## 6-atom silver cluster on the (111) surface of rhodium, lowest heaped or upright form
PBEsol results
min. d(Ag–Ag), intracluster: 2.64 Å
closest contact with a surface Rh atom: 2.65 Å
sum of the Bader charges of the cluster atoms: 0.23 e
total Hirshfeld spin moment of the cluster: 0.0 μ_B
adhesion energy relative to the free cluster frozen in its supported geometry (positive = bound): 8.20 eV